First-principles data

Formula, Space group, Case, Functional, Remark, Result
Ni5Cu3In4, P2/m, -, HSE, -, N(E) within ~0.4 eV of E_F 0.370 states/eV per atom
Sc4IrCu2Al, R-3m, "(10-10) surface, 6.6 Å film", r2SCAN+SOC, doubtful: it includes the strain energy of another functional's geometry, surface energy per unit area 1.66 J/m²
rocksalt InAs, -, -, r2SCAN+SOC, -, N(E) within ~0.2 eV of E_F 0.537 states/eV per atom; avg. Fermi velocity v_F 7.718 10⁵ m/s
Sc2Hf2Co3, R-3m, "Nb substituting for Sc, 1 in 8", r2SCAN+SOC, -, N(E) within ~0.4 eV of E_F 0.590 states/eV per atom
MgSbSe2Br, C2/m, "(010) facet, 7.9 Å film", SevenNet-0 (machine-learned potential), -, surface energy per unit area 0.28 J/m²
Na4AuCoO5, Cmcm, "neutral Au vacancy defect, 44-atom cell", HSE, -, computed gap between the highest occupied and lowest unoccupied levels 0.316 eV; net spin magnetisation per cell 15 μB; highest spin moment of any atom 2.936 μB
IrRhNi2, I-4m2, "Au on the Ir site, 1 in 9", BEEF-vdW, -, N(E) within ~0.4 eV of E_F 1.552 states/eV per atom
CeAl2Ge2, P-3m1, -, optB86b-vdW+SOC, -, net magnetic moment μ 0.17 μB/atom
Ta2Nb4MoC7, R-3m, -, GGA-PBEsol, -, N(E) within ~0.4 eV of E_F 0.385 states/eV per atom; Hill shear modulus 214.1 GPa; Hill-averaged Young's modulus 528.8 GPa; elastic modulus C11 600.5 GPa; elastic modulus C12 180.7 GPa; elastic modulus C13 216.3 GPa
Sn4As3S, Cmmm, "neutral As vacancy defect (site 1 of 2), 32-atom cell", r²SCAN, -, average outward displacement of the defect's nearest neighbors -0.100 Å; maximum atomic displacement in the host lattice 0.785 Å
Mn3N, P-6m2, "(11-20) surface, 7.7 Å film", GGA-PBEsol, doubtful, WF 4.13 eV
MgY2HfO6, P21/c, "(010) facet, 11.3 Å film", HISS, -, electron affinity (EA) 2.02 eV
ZrIr4Sn6, I-42m, -, GGA-PBEsol, -, mean atomic volume 20.8 Å³/atom
PbSnSSe, Cm, -, PET-OMat-S (machine-learned potential), -, formation energy -0.49 eV per atom
AlGe19Si4, P1, -, r²SCAN, -, lattice parameter a 7.943 Å; b 7.950 Å; c lattice constant 10.57 Å
Ti5Cu, Cmmm, "Li on the Cu site, 1 in 6", r²SCAN, -, ΔE_sub 1.27 eV
ordered Zr0.5Ti0.5SeTe, -, free-standing 2D crystal, HSE12, -, IP 5.00 eV
HfNb4N5, I4/m, "(100) facet, 14.1 Å film", r²SCAN, -, WF 3.13 eV
WNi2, -, "(110) film, about 11 Å thick ({111} on the underlying cubic axes), with Fe for the outermost Ni", GGA-PBEsol, -, net magnetic moment μ 0.42 μB/atom
PdAl, P213, "W substituting for Pd, 1 in 16", r²SCAN, -, lattice parameter a 4.879 Å; average distance from the dopant site to its 13 nearest neighbors 2.808 Å; volume change per atom 0.894 %
K2As3, Fmmm, "Rb substituting for K (8-fold site), 1 in 12", HSE, -, computed widest DOS gap near the Fermi level E_F 0.910 eV; computed gap between the highest occupied and lowest unoccupied levels 0.910 eV
Ge5Si, P2/m, "neutral Ge vacancy defect (site 1 of 5), 72-atom cell, Si-rich", MACE-MPA-0 (machine-learned potential), -, E_f 2.12 eV
ordered W0.5Mo0.5S1.5Se0.5, Pmc21, "free-standing 2D crystal, 2 layers", rVV10, doubtful, IP 5.79 eV
scheelite-type BaWO4, I41/a, "Cs on the Ba site, 1 in 4", LDA, -, net spin magnetisation per cell 0.998 μB; highest spin moment of any atom 0.091 μB
ordered Mg0.25Zn0.75Se0.75Te0.25, R3m, -, rMS-RPBEl, -, directionally averaged hole effective mass (harmonic mean) 0.289 m0
ScHfAu4, P4/mmm, -, PET-OMAD-S (machine-learned potential), -, Hill shear modulus 48.73 GPa; Hill-averaged Young's modulus 131.4 GPa; elastic modulus C11 168.1 GPa; elastic modulus C12 146.2 GPa; elastic modulus C13 102.5 GPa; elastic modulus C33 271.1 GPa
Ba3OsRu2Rh3P6, F222, -, r2SCAN+SOC, -, computed bandgap energy 0.00 eV
sigma-Ni2P2O7, P21/c, -, r2SCAN+rVV10, not the ground state, formation energy -2.03 eV per atom
La2Rh4CuSn3, P-4m2, "neutral native Sn interstitial, 30-atom cell, from the pure elements", GGA-PBEsol, -, E_f -0.07 eV
Ba2LiAgHfS5, P-1, -, PET-OMat-S+D3(BJ) (machine-learned potential), -, mean atomic volume 23.3 Å³/atom
PtSSe, -, "I on the Se site in a sheet, 1 in 12", r²SCAN, doubtful, WF 5.17 eV
ZrTi2V3C6, P-1, -, r²SCAN, -, N(E) within ~0.4 eV of E_F 0.396 states/eV per atom